compound, symmetry, case, functional, result
hexagonal close-packed elemental magnesium, -, -, AM05, "near-Fermi-level density of states (DOS, window half-width ≈ 0.2 eV) 0.405 states/eV per atom; ⟨v_F⟩ 9.111 10⁵ m/s; ħω_p (directional average) 7.661 eV; intraband plasma energy for polarisation parallel to the basal plane 7.544 eV; bare c-axis plasma frequency ω_p,c 7.888 eV; ⟨ρλ⟩ (orientational average) 9.521 10⁻¹⁶ Ω m²"
IrCo2, P-6m2, lattice fixed to that of Ru2Ir, DFT (LDA), "near-Fermi-level density of states (DOS, window half-width ≈ 0.2 eV) 1.418 states/eV per atom; spin polarization P close to the Fermi level -11.90 %; largest local spin magnetic moment μ_spin 1.762 μB"
Hf2ZrS3Te3, P3m1, -, DFT (LDA), "near-Fermi-level density of states (DOS, window half-width ≈ 0.2 eV) 0.301 states/eV per atom"
NiCuW2, Pmm2, -, DFT (LDA), "near-Fermi-level density of states (DOS, window half-width ≈ 0.2 eV) 0.739 states/eV per atom; ⟨v_F⟩ 3.443 10⁵ m/s"